First-principles data

Calculations on the etch step (*O)Si(OH)3 + H2O(g) → *OH + Si(OH)4(g) (H2O breaking the last Si-O back bond; once the site has reacted with 2 H2O) on hydroxylated α-cristobalite SiO2(101) (4.9 OH/nm², single silanols) (1.63 nm² cell) with HSE06-D3(BJ)//r2SCAN+rVV10 with a CCSD(T) cluster correction (remark: not checked against measurements) yield an adsorption energy E_ads before reaction (negative = exothermic) of -0.73 eV, a reaction energy ΔEr (free reactants → free products) of 0.83 eV, a ΔE (separated reactants → adsorbed products) of -0.25 eV and a desorption energy of the gas-phase product of 1.08 eV.

With rev-vdW-DF2//r2SCAN+rVV10, we obtain for the reaction H(g) + Br* → HBr(g) (abstraction by a radical) at a surface Si atom on Br-terminated Si(001)-(2×1) (2.36 nm² cell) (remark: not checked against measurements) an E_ads before reaction (negative = bound) of -0.09 eV, a net reaction energy including product desorption, from separated reactants to separated products of -0.50 eV, a ΔE_rxn from the separated reactants to the adsorbed products, prior to desorption of -0.78 eV and a desorption energy of the gaseous product of 0.28 eV.